Calculated properties

DFT-r2SCAN run on amorphous GaZnO_x (Ga/Zn = 2/1), O atom (bonded to 1 Ga and 3 Zn at 1.83 to 2.04 Å), defect-free, melt-quenched sample 6 (remark: such values missed their lab check; a learned potential made the glass) finished: ¹⁷O quadrupole coupling constant (C_Q) = -2.57 MHz, electric field gradient asymmetry parameter = 0.59
DFT-PBEsol run on Cl-terminated Ge(111) (one Cl per surface Ge atom), band of the Ge-Cl stretch of Cl bonded to Ge (9 modes per cell), cell area 1.2 nm² (remark: not checked against measurements) finished: IIR per cell (E ⊥ surface) = 47 km/mol
DFT-PBEsol run on a-SiO2 surface at a coverage of 4.1 OH/nm², band of the Si-O stretch of OH bonded to Si (mixed with the motion of the slab's own bonds; one mode per cell) at the reacting site after the step O-H* + O-SiCl3* → (O)2SiCl2* + HCl (earlier: SiCl4 binds at O-H and loses Cl as HCl), cell area 1.5 nm² (remark: one small patch, and a learned potential made the glass; the product may have lower forms) finished: d_avg of the bonds involved in the stretching mode = 1.608 Å
DFT-r2SCAN run on amorphous InGaO_x (In/Ga = 1/1), O atom (bonded to 2 In and 2 Ga; 2.72 Å from the defect) at interstitial H (charge -1; as a hydroxyl; nearest metals Ga at 2.3 Å, Ga at 2.6 Å, In at 2.6 Å, Ga at 2.7 Å and In at 2.7 Å) (remark: such values missed their lab check; a learned potential made the glass; metals trap two of the electrons, and in HSE06 such forms are almost never as stable as charge +1; includes a lasting rearrangement of the glass) finished: ¹⁷O quadrupole coupling constant (C_Q) = 3.17 MHz, electric field gradient asymmetry parameter = 0.36
optB88-vdW//rev-vdW-DF2 run on elementary step AlH2(acac)* → AlH2* + acac* over the Ir(111) slab, acac: acetylacetonate (remark: the same calculation in rev-vdW-DF2 missed its lab check; the barrier may be far too high, as the path may not begin at the reactant's lowest pose) finished: transition-state energy relative to the gas-phase reactant = -1.20 eV
PBEsol on rescaled r2SCAN geometries run on orthorhombic iridium monosilicide [Pnma], one He atom captured by the Ir monovacancy (remark: not checked against measurements) finished: log10 of the vacancy-to-host-atom ratio at which half of the helium is trapped at 100 °C = -25.5, log10 of the vacancy-to-host-atom ratio at which half of the helium is trapped at 400 °C = -14.4, log10 of the vacancy-to-host-atom ratio at which half of the helium is trapped at 800 °C = -9.3
PBEsol at r2SCAN's lattice run on α-aluminum(III) oxide, substitutional Cl on the O site (Cl_O), q = +1, point group C2 finished: average distance between the defect Cl atom and 2 neighboring Al atoms = 2.126 Å
RPBE//rev-vdW-DF2 run on the reaction Si2H6* + Cl* → SiH3SiH2* + HCl* on Si-terminated CoSi2(111) precovered with 9.0 Cl per nm², 1.12 nm² cell (remark: the surface itself rearranges; the layer rearranges into a higher form than its reference, and a lower one may exist; an adsorbed state may be short-lived; the barrier may be too high, as the path starts above the reactants' lowest state; may include a further rebuilding of the surface) finished: activation energy of the reverse reaction from the separately adsorbed products = 1.85 eV
DFT-PBEsol run on a (001) superlattice of rock-salt MgO and ZnO, 2 and 2 cation planes in turn, stress-free, space group P4/nmm, pseudocubic axes a ≤ b (remark: not checked against measurements) finished: lattice parameter a = 4.244 Å, lattice parameter b = 4.244 Å, c lattice parameter = 4.235 Å, cell volume divided by the number of formula units = 19.07 Å^3
r2SCAN on HSE06 geometries run on 2H-aluminium nitride, substitutional Si on the Al site next to substitutional Hf on the Al site (Si_Al–Hf_Al), charge -1, spin 1/2, about Cs symmetry, nucleus: Hf with 5 N at 2.00 to 2.93 Å and 1 Si at 2.58 Å, part of the defect and with the most spin finished: Voronoi atomic spin population ρ = 0.363 electrons
RPBE//r2SCAN+rVV10 run on N adsorbed on clean Nb(110), coverage 1.1 nm⁻², 0.92 nm² surface cell (remark: r2SCAN+rVV10 missed its lab check on level shifts) finished: work function (WF) = 4.32 eV, change in surface work function compared with the surface before modification = -0.06 eV
LAK on r2SCAN geometries run on amorphous In-Ga-Zn-O (In:Ga:Zn = 1:1:2), O atom (bonded to 1 In, 1 Ga and 1 Zn; 3.14 Å from the defect) at an O vacancy (charge 0; the missing O was bonded to 2 In and 1 Ga; nearest metals Ga at 1.5 Å, In at 1.7 Å, In at 2.2 Å, Ga at 3.3 Å and Ga at 3.5 Å) (remark: such values missed their lab check; a learned potential made the glass) finished: ¹⁷O quadrupole coupling constant (C_Q) = 4.77 MHz
r2SCAN ΔSCF on r2SCAN+rVV10 geometries run on bare (10-10) face of GaN, C atom (in CH3; bonded to 3 H, and to Ga of the surface) of reacted AlMe2(OiPr) (split into C4H10AlO (on Ga and N) and CH3 (on Ga)), surface coverage 1.01 nm⁻² (remark: its lab check passed, but had no case like this; other products may be lower) finished: EB(C 1s) (adsorbate-free surface E_vac = 0, calibrated to one experimental line) = 288.28 eV
r2SCAN+rVV10 run on free-standing (10-10) film of 4 cation layers cut from hexagonal (P-3m1) La2O3, hkl for a 3.9 × 3.9 × 6.1 Å cell, 2×1 in-plane cell, +2 H2O per face per 48 Å² (remark: not checked against measurements; sensitive to the arrangement of H) finished: magnitude of the vacuum-level offset between the two faces = 0.23 eV
PBEsol on rescaled r2SCAN geometries run on tetragonal tantalum monophosphide [I4_1md], free-standing (001) nanofilm (thickness 1.14 nm), asymmetric slab of 8 atomic layers, ordered H adlayer (9 atoms/nm²) on the Ta-terminated top surface (remark: this method missed its lab check on elements' work functions) finished: work function Φ averaged over both faces = 5.31 eV
r2SCAN ΔSCF on r2SCAN+rVV10 geometries run on OH/H-terminated Si(100)-(2×1) (one of each per dimer, all OH on the same side of the dimer row), surface Si atom (bonded to H and 2 Si, and to C of the adsorbate; 1.4 Å below the adsorbate-free surface's top heavy atom) beside reacted CH2 (inserted into a surface Si-Si bond), surface coverage 0.85 nm⁻² (remark: the surface is metastable, as it has a lower form; other products may be lower) finished: EB(Si 2p3/2) (adsorbate-free surface E_vac = 0, calibrated to one experimental line) = 104.10 eV, Si 2p3/2 binding energy shift relative to the substrate peak = 0.53 eV, initial-state contribution to the substrate-referenced silicon 2p3/2 binding-energy shift = 0.02 eV, final-state relaxation term in BE(Si 2p3/2) − BE(substrate Si 2p3/2) = 0.51 eV
DFT-r2SCAN run on Mg/Ti co-substituted wurtzite AlN with cation-site fractions of 16.7% Mg and 16.7% Ti, (0001) thin film, -2% epitaxial strain, one Al32Mg8Ti8N48 SQS supercell, lowest unconstrained path found for ferroelectric switching of 48 f.u. (remark: not checked against measurements) finished: barrier height for polarization switching = 76.4 meV per formula unit
rev-vdW-DF2 run on decomposition of adsorbed Al(CH3)2F to adsorbed Al(CH3)F and adsorbed CH3 on Al/Ru-terminated RuAl(110) (remark: this method missed its lab check) finished: activation energy from the adsorbed reactant = 0.01 eV, transition-state energy relative to the gas-phase reactant = -1.80 eV
TASK run on extra Zn atom at an interstitial site near the amorphous Al2O3/amorphous InGaZn4O7 interface, 6.9 Å into the amorphous InGaZn4O7 from interface 2, bonded to 4 O at charge +2 (remark: one site in one model; shallow levels aren't counted; includes a wider rearrangement of the stack; the defect moves or rebonds away from this site) finished: stable defect charge from VBM to CBM of amorphous InGaZn4O7 = 2 e
r2SCAN+rVV10 run on pristine Ru(0001), band of the bend of CH bonded to two C and Ru (the 6th highest in wavenumber of 7 such; 3 modes per cell) at the reacting site after the step C5H5* → C5H4* + H* (earlier: Cp is adsorbed alone), cell area 1.0 nm² (remark: not checked against measurements; the product may have lower forms) finished: IIR per cell (E ⊥ surface) = 25 km/mol
LAK with a full core hole on r2SCAN geometries run on amorphous In-Ga-Zn-O (In:Ga:Zn = 3:2:1), mean spectrum of 8 random O atoms, pristine, quenched model 2, 1 eV broadening, energies calibrated against the measured ZnO peak (remark: such values missed their lab check; a learned potential made the glass) finished: photon energy at which the O K-edge absorption cross section first reaches 0.25 Mb = 531.64 eV, spectral centroid Ec of the oxygen K-edge absorption in the range 528 to 548 eV = 538.36 eV, O K-edge XANES peak energy (peak 1 of 2) = 534.1 eV, energy of the 2nd of 2 maxima in the oxygen K-edge X-ray absorption spectrum = 538.1 eV
DFT-r2SCAN run on amorphous InGaO_x (In/Ga = 1/2), O atom (bonded to 2 In and 1 Ga; 2.78 Å from the defect) at an O vacancy with one H 2.7 Å away (charge -1; as H on metal; the missing O was bonded to 1 In and 2 Ga; the metals nearest to the vacant site are Ga at 0.8 Å, In at 2.3 Å, Ga at 2.8 Å, Ga at 3.2 Å and Ga at 3.5 Å) (remark: such values missed their lab check; a learned potential made the glass; metals trap two of the electrons, and in HSE06 such forms are almost never as stable as charge +1) finished: ¹⁷O quadrupole coupling constant (C_Q) = 6.00 MHz, electric field gradient asymmetry parameter = 0.61
ωB97M-V/SMD//B3LYP-D4 run on aqueous cleavage of the Si-O bond of SiF-O at a corner of the prism Si6O9, on the edge between its two triangles, whose other corners bear H (a cluster model of SiO2) by HF with H3O⁺, extra explicit H2O: 3, etchant: 1 mol/L, preassociated, mechanism: associative (remark: this method missed its lab check; the change with temperature is unreliable) finished: effective activation Gibbs energy at 80 °C (maximum rise above the lowest preceding minimum, reactants included) = 73.9 kJ mol⁻¹, log10 of the Eyring rate constant per bond (s⁻¹) at 80 °C and 1 M preassociated etchant = 1.9
DFT-r2SCAN run on H_i defect in amorphous In-Ga-Sn-Zn oxide (In:Ga:Sn:Zn = 2:1:1:2), sample #2, 145 atoms (remark: a learned potential made the glass; not checked against measurements; the RPA puts such levels lower in energy) finished: (+1/-1) transition level below the conduction band minimum (most stable site for each charge state, hydride only for charge -1) = -1.37 eV